Calculated properties

At the TASK level, V_O with added N near the a-SiO₂/a-InGaZnO₄ interface (model 2) (1.3 Å into the a-InGaZnO₄ from interface 2) (remark: one site in one model; a metastable level in HSE06; the glass itself may hold the carrier; includes a wider rearrangement of the stack; an unsure charge correction; the same calculation in HSE06 missed its lab check) shows a thermodynamic charge-state transition energy (+5/+4) measured from the valence band top of amorphous InGaZnO₄ of 0.93 eV.